DFT results

SiC in No. 186, one B atom replacing one Si atom at the (3,1)-type single Shockley SF on (0001), 4H crystal, Zhdanov numbers ordered toward the Si face, Q = -1, vs. the same defect on a hexagonal bulk site on the energetically favored side of the polar fault; PBEsol on rescaled r2SCAN geometries (VASP) (remark: not checked against measurements; uncertain by about 0.005 eV from the potential step across the fault); site energy E<sub>site</sub> in cubic (ABC) stacking at a distance of 0.9 Å from the central plane of the fault in the anion-face direction -0.010 eV; segregation energy in a hexagonally stacked layer 1.6 Å from the fault centre towards the cation face -0.050 eV
GaAs in No. 216, Cd substituting for Ga at the (111) coherent twin boundary, rotation twin, charge state -1, relative to the same bulk site on the lower-energy side of the polar boundary; r2SCAN (VASP) (remark: not checked against measurements; uncertain by about 0.005 eV from the potential step across the fault); relative energy of the site in a hexagonally stacked layer 1.2 Å from the fault centre towards the anion-terminated face -0.026 eV; E<sub>seg</sub> (cubic stacking, 2.0 Å from the fault midplane toward the cation face) -0.005 eV; site energy E<sub>site</sub> in cubic (ABC) stacking at a distance of 4.5 Å from the central plane of the fault in the anion-face direction 0.002 eV; E<sub>seg</sub> (cubic stacking, 5.3 Å from the fault midplane toward the cation face) 0.003 eV
Ge in No. 194, substitutional antimony atom occupying the germanium site at the (0001) stacking fault of type I3 (T2), net charge +1, measured from its energy on the bulk site; r2SCAN (VASP) (remark: not checked against measurements); E<sub>site</sub> at d = 1.2 Å from the fault center (hexagonal layer) 0.008 eV; site energy ΔE in a cubic (ABC) stacking environment, 2.1 Å from the central plane of the planar defect 0.035 eV; site energy ΔE in a cubic (ABC) stacking environment, 4.5 Å from the central plane of the planar defect 0.038 eV; E<sub>site</sub> at d = 5.3 Å from the fault center (hexagonal layer) 0.014 eV; E<sub>site</sub> at d = 11.1 Å from the fault center (hexagonal layer) 0.001 eV
GaP in No. 216, vacancy on the P sublattice at the (111) intrinsic SF, q = +1, with respect to the same defect in the bulk on the polar fault's low-energy side; PBEsol on rescaled r2SCAN geometries (VASP) (remark: not checked against measurements; a lower structure may be missing; uncertain by about 0.005 eV from the potential step across the fault); relative energy of the site in a hexagonally stacked layer 0.4 Å from the fault centre towards the anion-terminated face -0.079 eV; segregation energy in a hexagonally stacked layer 2.8 Å from the fault centre towards the cation face -0.014 eV
Al in No. 225, Al-site P at the (111) ISF, with respect to the same site in the bulk; r2SCAN (VASP) (remark: not checked against measurements); E<sub>site</sub> at d = 1.2 Å from the fault center (hexagonal layer) -0.106 eV; site energy ΔE in a cubic (ABC) stacking environment, 3.5 Å from the central plane of the planar defect -0.033 eV; site energy ΔE in a cubic (ABC) stacking environment, 5.8 Å from the central plane of the planar defect -0.028 eV; site energy ΔE in a cubic (ABC) stacking environment, 10.4 Å from the central plane of the planar defect 0.011 eV
Si in Fd-3m, interstitial Fe at the extrinsic stacking fault on (111), charge 0, relative to its lowest site in the bulk; HSE06 on r2SCAN geometries (VASP) (remark: not checked against measurements); E<sub>seg</sub> (0.4 Å from the fault midplane, coordinated by 4 Si) 0.031 eV; E<sub>seg</sub> (3.1 Å from the fault midplane, coordinated by 2 Si) 0.110 eV